Computed values

Boltzmann equation in r²SCAN+rVV10 predicts that Ag₂CuSbSe₄ (I4̄2m) has a r2SCAN BTE mode-averaged phonon linewidth normalized by frequency at room temperature of 9.20 %.
Boltzmann equation in r²SCAN predicts that Pr₃GaSe₂ (C2/m) (temperature: 300) has a r2SCAN BTE mode-averaged phonon linewidth normalized by frequency at room temperature of 0.51 %.
Boltzmann equation in r²SCAN+rVV10 predicts that LaGaTe₂ (Cmcm) (temperature: 300) has a r2SCAN BTE mode-averaged phonon linewidth normalized by frequency at room temperature of 1.16 % and a relative coherence contribution to the lattice thermal conductivity at room temperature (BTE, r2SCAN) of 2.25 %.